{"formula": "ordered Hf₁.₅Ti₁.₅Au", "sg": "Pmma", "case": "superlattice period 2 + 2", "xc": "MGGAC", "density of states within about 0.4 eV of the Fermi level [states/eV per atom]": 0.865}
{"formula": "NiCoPdPt₃Si₃Ge₃", "sg": "P1", "case": "superlattice period 2 + 2", "xc": "HSE06", "formation energy [eV per atom]": -0.46}